{"compound": "Cl atom elimination from Mo(O)HCl upon gas-phase electron capture to leave the Mo(O)H⁻ anion", "method": "CCSD(T)//ωB97X-D3(BJ)", "remark": "not checked against measurements; some of this molecule's thresholds have a large triples correction; a ground state's spin is unsure", "0 K thermochemical limit for the reaction [eV]": 3.49}
{"compound": "gas-phase ion-pair process e⁻ + IrF₂(OH) → IrF₂⁺ + OH⁻ + e⁻", "method": "ωB97M-V//ωB97X-D3(BJ)", "remark": "not checked against measurements", "0 K thermochemical limit for the reaction [eV]": 11.43}
{"compound": "process InF₃(g) + e⁻ → InF₂(g) + F⁺(g) + 2e⁻", "method": "B2GP-PLYP-D3(BJ)//ωB97X-D3(BJ)", "remark": "not checked against measurements", "0 K thermochemical limit for the reaction [eV]": 21.67}
{"compound": "gas-phase dissociative electron attachment e⁻ + MoOCl(OtBu) → MoOCl + OtBu⁻", "method": "PBE0-D3(BJ)//ωB97X-D3(BJ)", "remark": "not checked against measurements", "0 K thermochemical limit for the reaction [eV]": 2.48}
{"compound": "gas-phase dissociative electron attachment e⁻ + Mo(C4H6)(CO) → Mo(CO)⁻ + 1,3-C4H6", "system": "ligand: butadiene", "method": "r²SCAN-D4//ωB97X-D3(BJ)", "remark": "not checked against measurements; a ground state's spin is unsure", "0 K thermochemical limit for the reaction [eV]": 2.09}
{"compound": "the gas-phase dissociative electron attachment e⁻ + MoCl3Br → MoCl2Br + Cl⁻", "method": "r²SCAN-D4//ωB97X-D3(BJ)", "remark": "not checked against measurements", "0 K thermochemical limit for the reaction [eV]": 0.10}
{"compound": "the gas-phase ion-pair formation e⁻ + Ga(PH3) → Ga⁻ + PH3⁺ + e⁻", "method": "ωB97M-V//ωB97X-D3(BJ)", "remark": "not checked against measurements; an atom's spin-orbit lowering may be too small", "0 K thermochemical limit for the reaction [eV]": 9.81}
{"compound": "gas-phase ion-pair formation e⁻ + Hf(MeCp)2Me(OMe) → Hf(MeCp)Me(OMe)⁺ + MeCp⁻ + e⁻", "method": "B2GP-PLYP-D3(BJ)//ωB97X-D3(BJ)", "remark": "not checked against measurements", "0 K thermochemical limit for the reaction [eV]": 8.30}